DFT results

hexagonal niobium nitride (NbN) (P6̄m2, #187), Mo diffusing interstitially
functional: optB86b-vdW on r2SCAN geometries
remark: not checked against measurements
migration energy along [001]: 1.61 eV
barrier to long-range 3D migration: 1.82 eV
solution energy at the highest saddle point, relative to bulk Mo: 13.31 eV